## B2CTe in #122
DFT-LDA results
compression modulus: 183 GPa

## Cd3In2GaP3Se3 in #8
r²SCAN results
formation enthalpy: -0.6 eV/atom

## Heusler Co2MnGa in #225
WC results
average DOS within approximately ±0.2 eV of the Fermi level: 0.579 states/eV per atom
average band velocity magnitude at E_F: 1.894 10⁵ m/s
spin polarization ratio near the Fermi energy: 73.45 %
maximum site-projected spin moment: 2.622 Bohr magnetons
expt.: ordered moment = 3 μB (L21, for Mn)

## delta′-NbN in P63/mmc, -1.6% uniaxial strain along [0001]
PBEsol+DMFT results
max. long-lived d moment (PM state): 0.058 Bohr magnetons
largest instantaneous d-shell moment m_inst: 1.566 Bohr magnetons
quasiparticle mass renormalisation: 1.074

## AuAg in #51
PBEsol+D3(BJ) results
formation enthalpy: -0.1 eV/atom
expt.: Ag0.5Au0.5 (alloy, Fm-3m): formation enthalpy = -0.95 kcal/mol (solid solution)

## B1 cadmium monosulfide, +3% uniaxial strain along [001]
mBEEF results
E_strain: 3.840 meV atom⁻¹
applied uniaxial stress (σ > 0 for tension): 2.151 GPa

## Ta3NbRh4 in #139
MS1 results
formation enthalpy: -0.5 eV/atom

## Sr2H3Br in #164
GGA-PBEsol results
static dielectric constant κ: 11

## CdZn2S3 in #9
HSE results
formation enthalpy: -0.9 eV/atom

## In3N2As in Cm
HSE results
average DOS within approximately ±0.4 eV of the Fermi level: 0.051 states/eV per atom

## TaCu2 in #69
HSE results
average DOS within approximately ±0.4 eV of the Fermi level: 0.589 states/eV per atom
maximum phonon frequency at Γ (simulation cell): 216.3 1/cm

## ReGa in #198
DFT-LDA results
formation enthalpy: 0.2 eV/atom

## Ca2P in R-3m
r2SCAN+rVV10 results
average DOS within approximately ±0.4 eV of the Fermi level: 0.465 states/eV per atom

## ZrAuSn2 in #123
r²SCAN results
average volume per atom: 21 Å3/atom

## InGaPSb in #160
HSE results
calculated bandgap energy: 0.0 eV

## HfSiO4 in I41/amd
mTASK results
calculated bandgap energy: 7.1 eV
expt.: HfSiO4 (amorphous): band gap = 6.0 eV